Computed values

Compound & System & Theory & Remark & Result \\
\hline
amorphous 3:1:2 indium-gallium-zinc oxide & O atom (bonded to 2 In and 1 Zn; 3.84 Å from the defect) at interstitial H (charge -1; as H on metal; nearest metals Zn at 1.8 Å, In at 1.8 Å, Ga at 2.3 Å, Zn at 2.6 Å and In at 3.5 Å) & r2SCAN meta-GGA & such values missed their lab check; a learned potential made the glass; usually not the lowest form at this charge & quadrupole coupling C_Q of ¹⁷O 4.95 MHz; field-gradient asymmetry η 0.16 \\
amorphous In-Zn-O with In:Zn = 2:1 & O atom (bonded to 4 In; to 3 In without the defect; 3.40 Å from the defect) at interstitial H (charge -1; as a hydroxyl; nearest metals Zn at 2.3 Å, Zn at 2.5 Å, In at 2.7 Å, In at 2.9 Å and In at 2.9 Å) & r2SCAN meta-GGA & such values missed their lab check; a learned potential made the glass; it may ionize in a larger cell; metals trap two of the electrons, and in HSE06 such forms are almost never as stable as charge +1; includes a lasting rearrangement of the glass & quadrupole coupling C_Q of ¹⁷O 3.88 MHz; field-gradient asymmetry η 0.39 \\
amorphous 3:1:1 indium-gallium-zinc oxide & O atom (bonded to 2 In and 2 Zn; 2.68 Å from the defect) at an O vacancy holding two H (charge +2; as one H on metal and a hydroxyl; the missing O was bonded to 1 In and 3 Zn; nearest metals In at 2.0 Å, Zn at 2.1 Å, Zn at 2.3 Å, Zn at 2.8 Å and Zn at 3.1 Å) & r2SCAN meta-GGA & such values missed their lab check; a learned potential made the glass & quadrupole coupling C_Q of ¹⁷O 5.09 MHz; field-gradient asymmetry η 0.15 \\
amorphous In-Ga-Zn oxide (In:Ga:Zn = 2:2:1) & O atom (bonded to 1 In, 1 Ga and 2 Zn at 1.91 to 2.15 Å), defect-free, quenched sample 8 & LAK on r2SCAN geometries & such values missed their lab check; a learned potential made the glass & quadrupole coupling C_Q of ¹⁷O -3.43 MHz \\